CoTiNiAl [Pmmm, no. 47] | PET-OMat-S (machine-learned potential) | mean atomic volume 13 Å³ per atom
SmAgGa3 [I-4m2, no. 119] | GGA-PBE | mean atomic volume 21 Å³ per atom
Ni2GaAl [P4/mmm] | LDA | average DOS within approximately ±0.2 eV of the Fermi level 0.399 states/eV per atom | average vF 7.167 10⁵ m/s
SrCo2P2 [I4/mmm] | GGA-PBEsol | ΔEf -0.9 eV/atom
WCoAl2 [P4/mmm, no. 123] | revPBE | calculated VBM–CBM gap 0.0 eV
La2MoFeGe2 [P-4m2, no. 115] | SevenNet-0 (machine-learned potential) (remark: doubtful: it relaxed to a cell whose proportions differ from the given one's by over 8%) | stiffness matrix element C44 16.69 GPa | νH 0.373 | longitudinal sound velocity vl (polycrystalline) 3.424 km s⁻¹ | vt (polycrystal) 1.540 km s⁻¹ | elastic Debye temperature θD 183.7 K
Fe7PtPd6 [P4/mmm], -0.75% biaxial strain in the (001) plane | GGA-PBEsol | a 2.652 Å | c 26.14 Å | mass density 11.06 g cm⁻³ | mean nearest-neighbor separation 2.645 Å | shortest bond length from Pt to its first coordination sphere 2.652 Å | largest Pt–ligand distance in the first coordination shell 2.653 Å
LaScNiO4 [I4mm, no. 107] | MACE-MPA-0 (machine-learned potential) | min. optical phonon freq. at Γ (imag. as negative) -176.6 cm^-1
L11 NiCu [R-3m], +2% biaxial strain in the (0001) plane | PET-OMat-S (machine-learned potential) | strain-induced change in total energy 9.450 meV atom⁻¹ | mean in-plane stress σ∥ (positive = tensile) 6.451 GPa
Ag2PbSnTe4 [I-4], +0.8% biaxial strain in the (001) plane | GGA-PBEsol | strain-induced change in total energy 0.358 meV atom⁻¹ | mean in-plane stress σ∥ (positive = tensile) 0.201 GPa
Ga3PAs2 [Cm, no. 8], [010] axis strained uniaxially by -2% | GGA-PBE | strain-induced change in total energy 3.333 meV atom⁻¹ | uniaxial stress (+ tensile, − compressive) -2.380 GPa
rocksalt AgBr | HSE06@PBE | calculated min. direct gap 3.603 eV; vs experimental value: AgBr (phase not stated): smallest direct gap = 4.44 eV (4.2 K, exciton peak plus binding energy, optical absorption)
CdBi2 [I4122] | r²SCAN (remark: doubtful) | average DOS within approximately ±0.2 eV of the Fermi level 0.086 states/eV per atom
In3As2Sb [I-4m2, no. 119] | GGA-PBEsol | mean atomic volume 30 Å³ per atom
rocksalt LaAs [Fm-3m, no. 225] | PET-OMat-S (machine-learned potential) (remark: without LO-TO splitting) | maximum zone-center phonon frequency (no LO-TO splitting) 111 cm^-1
Mg3ZnSe4 [Pm-3m, no. 221] | PET-OMat-S (machine-learned potential) | ΔEf -1.0 eV/atom